crystal	symmetry	case	functional	result	observed
CsZn2(BO3)Cl2	R32, rhombohedral	-	DFT-HSE06	theoretical min. direct gap 6.04 eV	-
Rb2Fe4O7	P-31m	-	r²SCAN+U	formation energy from the elements -1.7 eV per atom	-
Cs2MgFe(CN)6	Fm-3m, cubic	spin polarisation off	r²SCAN+rVV10	formation energy from the elements -0.4 eV per atom	-
Cs2NaSbBr6	Fm-3m, cubic	-	HSEsol	volume per atom 36 Å3/atom	-
SrFeH8	I-4m2, tetragonal	-	DFT-r2SCAN	theoretical min. direct gap 2.87 eV	-
Ni3CdB	Pm-3m, cubic	-	DFT-r2SCAN	total magnetic moment per atom 0.0 μ_B/atom	-
(S2F3)(As2F11)	P1	-	r²SCAN+D4	total magnetic moment per atom 0.0 μ_B/atom	-
Be3As2	I-42d, tetragonal	-	r²SCANh	formation energy from the elements -0.2 eV per atom	-
KNaAl2Te4	I-4	-	DFT-HSE06	formation energy from the elements -0.9 eV per atom	-
Mn2CrHf2N5	R3m, rhombohedral	-	r²SCAN+rVV10	volume per atom 11 Å3/atom	-
Ag2TeSe2S	Cmc2_1, orthorhombic	-	HSEsol	total magnetic moment per atom 0.0 μ_B/atom	-
NaCuMn2F8	P-1, triclinic	-	DFT-r2SCAN	formation energy from the elements -2.7 eV per atom	-
Ba2Mn4As2Te3	I4/mmm, tetragonal	-	r²SCAN+rVV10	theoretical E_gap 0.9 eV	-
LiTl2AlF6	Fm-3m, cubic	-	DD-r²SCANH with spin-orbit coupling	bandgap difference (lowest direct − fundamental, DD-r2SCANH) 0.00 eV	-
NbI4	Cmc2_1, orthorhombic	-	DFT-HSE06	theoretical E_gap 1.0 eV	-
Li5AgAs2	R3m, rhombohedral	-	DFT-HSE06	theoretical E_gap 1.4 eV	-
MgZr3Pd4	Im-3m	-	DFT-r2SCAN	volume per atom 18 Å3/atom	-
HgPt2Te3	P-3m1, trigonal	-	r²SCAN+rVV10	total magnetic moment per atom 0.0 μ_B/atom	-
MgBeAl2	Cmcm	-	DFT-r2SCAN	K0 78 GPa	-
Ni3Pt5O12	Immm, orthorhombic	-	r²SCAN+U	total magnetic moment per atom 0.0 μ_B/atom	-
Mg2FeH6	Fm-3m, cubic	-	DFT-PBE	density 2.80 g/cm3; signed distance to the hull of all other phases (positive above) -118 meV per atom; cohesive energy per atom 2.69 eV per atom	density 2.76 g/cm³
rhombohedral PbZrO3	R3c, rhombohedral	-	DFT-r2SCAN	total magnetic moment per atom 0.0 μ_B/atom	-
PtI3Cl	Pc, monoclinic	-	r²SCAN+rVV10	density 6.28 g/cm3; signed distance to the hull of all other phases (positive above) 17 meV per atom; cohesive energy per atom 2.65 eV per atom	-
NiCoAl2O6	R3, rhombohedral	-	r²SCAN+U	formation energy from the elements -2.2 eV per atom	-